According to DFT (r2SCAN), HfMoC<sub>2</sub> [R3m, #160] has an ε″ (interband, 3 eV) of 24 and an ε″ (interband, 5 eV) of 13. According to r2SCAN+U, TlW<sub>2</sub>MoO<sub>8</sub> [P-3m1, #164] has a minimum tungsten–oxygen bond distance d<sub>min</sub> of 1.74 Å, a minimum molybdenum–oxygen bond distance d<sub>min</sub> of 2.09 Å and a minimum thallium–oxygen bond distance d<sub>min</sub> of 2.97 Å. At the r2SCAN+U level, SrLaMnNbO<sub>6</sub> [Pc, #7] shows an energy offset ΔE to the next same-spin valence band of 0.00 eV. At the DFT (r2SCAN) level, La<sub>2</sub>RhGa<sub>2</sub> [C2/m, #12] shows a shear modulus of elasticity of 21.6 GPa, a Young's modulus E of 58.2 GPa, a Poisson's coefficient ν of 0.35, a crystallographic density D<sub>x</sub> of 6.98 g/cc, a bulk modulus of elasticity of 64.3 GPa and a universal anisotropy index (5G_V/G<sub>R</sub> + K<sub>V</sub>/K<sub>R</sub> − 6) of 0.88. At the r2SCAN+U level, TiTaO<sub>4</sub> [Pc, #7] shows a m* of holes at 19° from the a-axis of 5.1 m0, a hole effective mass along the b axis of 5.4 m0 and a hole effective mass at 19° from the normal to the ab plane of 14 m0. According to r2SCAN+U+rVV10, NaMn2InCl6 [C2/c] has an energy above the hull (EAH) of 80 meV per atom and a crystallographic density D<sub>x</sub> of 2.89 g/cc. At the r2SCAN+rVV10 level, ZrTaS<sub>4</sub> [P2/m, #10] shows a mean atomic volume of 21 A^3/atom. At the DFT (r2SCAN) level, V<sub>6</sub>CrFe [C2/m, #12] shows a mean atoms-in-molecules (AIM) basin volume for V of 12.2 Å^3, a mean atoms-in-molecules (AIM) basin volume for Cr of 13.9 Å^3 and a mean atoms-in-molecules (AIM) basin volume for Fe of 15.5 Å^3.